Calculated properties

MgCd2ZnSe4 [Amm2, #38] | DFT (PBEsol) | lowest ω_opt(Γ) (< 0 if imaginary): 35.07 cm-1
InSiO3 [P-31m] | DFT (PBEsol) | Debye temperature derived from elastic moduli: 477.4 K
Ru4Ni3PdP4 [P-43m, #215] | LAK (remark: doubtful: it includes the strain energy of another functional's geometry) | excess enthalpy over a mechanical mixture of F-43m RuPdP and F-43m RuNiP: 16.00 meV per atom
Hf3WO8 [Immm] | DFT (PBEsol) | calculated band-gap energy: 0.00 eV
Pt3Ge [Pm-3m], on the lattice of Ni3Ge | r2SCAN meta-GGA | lowest ω_opt(Γ) (< 0 if imaginary): 180.3 cm-1
Cs2TeCl4I2 [I4/mmm, #139], at 4.5 GPa | HSE06 hybrid DFT | calculated direct gap E_g,dir: 2.229 eV
ordered Sn0.3Si0.7 [Imm2, #44] | PET-MAD-S 1.6 (machine-learned potential) | average volume per atom: 24.1 Å³/atom
MnAu5 [P-62m, #189], at 9 GPa | HSE06 hybrid DFT | average volume per atom: 16.4 Å³/atom